| crystal | case | functional | remark | thermodynamic threshold (T = 0 K) [eV] |
|---|---|---|---|---|
| gas-phase dissociative electron attachment e⁻ + Nb(iPr)Cl4 → Nb(iPr)Cl3⁻ + Cl | - | B2GP-PLYP-D3(BJ)//ωB97X-D3(BJ) | not checked against measurements | 1.33 |
| the gas-phase dissociative ionization e⁻ + YCl3(thf) → YCl3 + THF⁺ + 2 e⁻ | thf: tetrahydrofuran | B2GP-PLYP-D3(BJ)//ωB97X-D3(BJ) | not checked against measurements | 11.03 |
| gas-phase dissociative electron attachment e⁻ + LaCl3(NMe3) → LaCl3⁻ + NMe3 | - | r²SCAN-D4//ωB97X-D3(BJ) | not checked against measurements | -0.06 |
| gas-phase dissociative ionization e⁻ + HNMe2 → NMe2⁺ (rearranged) + H + 2 e⁻ | parent molecule: dimethylamine | r²SCAN-D4//ωB97X-D3(BJ) | - | 9.68 |
| the gas-phase dissociative ionization e⁻ + Mg(iPr)2 → Mg(iPr)⁺ + iPr + 2 e⁻ | - | PBE0-D3(BJ)//ωB97X-D3(BJ) | not checked against measurements | 8.22 |
| gas-phase dissociative ionization e⁻ + HfCl4(NCMe) → HfCl4 + MeCN⁺ + 2 e⁻ | NCMe: acetonitrile | CCSD(T)//ωB97X-D3(BJ) | not checked against measurements | 12.88 |
| gas-phase dissociative electron attachment e⁻ + SnMe3(OSiH3) → SnMe3 + SiH3O⁻ | - | CCSD(T)//ωB97X-D3(BJ) | not checked against measurements | 1.26 |
| the gas-phase dissociative electron attachment e⁻ + Co(CO)2(NO)(NCMe) → Co(CO)2(NCMe) + NO⁻ | NCMe: acetonitrile | B2GP-PLYP-D3(BJ)//ωB97X-D3(BJ) | not checked against measurements; spin-contaminated | 1.41 |
| gas-phase dissociative ionization e⁻ + MgCp2(OH2) → MgCp(OH2) + Cp⁺ + 2 e⁻ | - | ωB97M-V//ωB97X-D3(BJ) | not checked against measurements | 11.82 |
| gas-phase ion-pair formation e⁻ + GaCl2(hmds) → GaCl(hmds)⁺ + Cl⁻ + e⁻ | hmds: bis(trimethylsilyl)amido | r²SCAN-D4//ωB97X-D3(BJ) | not checked against measurements | 7.20 |
| gas-phase dissociative electron attachment e⁻ + Ge(dmae)2 → Ge(dmae)⁻ (rearranged) + dmae | dmae: 2-dimethylaminoethoxo | B2GP-PLYP-D3(BJ)//ωB97X-D3(BJ) | not checked against measurements | 4.21 |
| gas-phase dissociative electron attachment e⁻ + BH(tBu)2 → B(tBu)2⁻ + H | - | CCSD(T)//ωB97X-D3(BJ) | not checked against measurements; a ground state's spin is unsure | 4.20 |